{"compound": "precursor complex for gas-phase conversion of HfI4 and HOSiH2OSiH2OH into Hf(OSiH2OSiH2OH)I3 and HI", "system": "singlet; path: proton relay through the neighboring OH; second reactant: a molecular model of a pair of neighbouring silanols; surface modeled: silica", "method": "ωB97X-D3(BJ)", "distance between the H and I atoms that become bonded in the reaction [Å]": 2.72, "bond order (Mayer) of the H–I bond formed on going from reactants to products": 0.04, "distance between the H and O atoms that become bonded in the reaction [Å]": 3.31, "bond order (Mayer) of the H–O bond formed on going from reactants to products": 0.00}
{"compound": "pre-reaction complex of the gas-phase protolysis TaI5 + CH3OH → Ta(CH3O)I4 + HI", "system": "multiplicity: singlet", "method": "ωB97X-D3(BJ)", "distance between the H and I atoms that become bonded in the reaction [Å]": 2.75, "bond order (Mayer) of the H–I bond formed on going from reactants to products": 0.03}
{"compound": "entrance-channel complex of the protolysis TiI4(g) + HN(CH3)2(g) → Ti(N(CH3)2)I3(g) + HI(g)", "system": "multiplicity: singlet", "method": "ωB97X-D3(BJ)", "distance between the H and I atoms that become bonded in the reaction [Å]": 3.10, "bond order (Mayer) of the H–I bond formed on going from reactants to products": 0.00}
{"compound": "gas-phase association complex of HfI4 and B(OH)(OSiH3)2 preceding formation of Hf(OB(OSiH3)2)I3 with loss of HI", "system": "singlet; second reactant: a molecular model of boron's hydroxyl; surface modeled: silica", "method": "ωB97X-D3(BJ)", "distance between the H and I atoms that become bonded in the reaction [Å]": 3.40, "bond order (Mayer) of the H–I bond formed on going from reactants to products": 0.00}
{"compound": "the transition state of the gas-phase protolysis TiI4 + N2H4 → Ti(NH2NH)I3 + HI", "system": "singlet path, step 1 of 2", "method": "ωB97X-D3(BJ)", "distance between the H and I atoms that become bonded in the reaction [Å]": 2.30, "bond order (Mayer) of the H–I bond formed on going from reactants to products": 0.30}
{"compound": "bimolecular gas-phase addition step HI + RuO4 → RuO3(OH)I", "method": "ωB97X-D3(BJ)", "remark": "a species has a lower, rearranged form", "H···I separation in the product after cleavage of this bond [Å]": 4.66, "MBO(H···I) for the cleaved bond in the product": 0.00, "d(Ru–I) of the new bond in the product [Å]": 2.64, "Ru–I Mayer bond order in the product (new bond)": 1.03, "d(H–O) of the new bond in the product [Å]": 0.97, "H–O Mayer bond order in the product (new bond)": 0.94}
{"compound": "pre-reaction complex of the gas-phase protolysis NbI5 + N2H4 → Nb(NH2NH)I4 + HI", "system": "multiplicity: singlet", "method": "ωB97X-D3(BJ)", "distance between the H and I atoms that become bonded in the reaction [Å]": 2.87, "bond order (Mayer) of the H–I bond formed on going from reactants to products": 0.00}
{"compound": "transition state for the gas-phase protolysis reaction TiI4 + HCOOH → Ti(HCOO)I3 + HI", "system": "singlet pathway", "method": "ωB97X-D3(BJ)", "r_H–I (forming bond) [Å]": 1.68, "forming-bond H-I Mayer BO": 0.81}